Calculated properties

According to r2SCAN+rVV10, the reaction NH2(g) + H* → NH3(g) (abstraction by a radical) at a surface N atom on H-covered AlN(000-1) (H on three top atoms in four, 1.00 nm² cell) has a saddle-point distance R(N···H) of the bond formed in the reaction of 1.26 angstrom, a TS bond length of the scissile N-H bond of 1.25 angstrom and a lower limit of the transition-state imaginary vibrational frequency of 1350 cm⁻¹.

At the r2SCAN+rVV10 level, the etch step H(g) → H (on the site's neighbour N), with none of the surface's bonds parted (the first reaction of H• near the Si-N back bond (to *NH) of (*N)2(*NH)SiF) on amorphous Si$_{3}$N$_{4}$ surface bearing 4.3 fluorine atoms and 4.3 NH groups per square nanometer (near the site: one N that starts bonded to H at 1.01, Si at 1.69 and Si at 1.71 Å, 1.16 nm² cell) (remark: one patch of a glass that a learned potential made; one site of one small amorphous model; the surface is metastable, as it has a lower form) shows a N-H distance at the transition state (a bond that the reaction forms) of 1.40 Å and a lower limit of the transition-state imaginary vibrational frequency of 1617 cm⁻¹.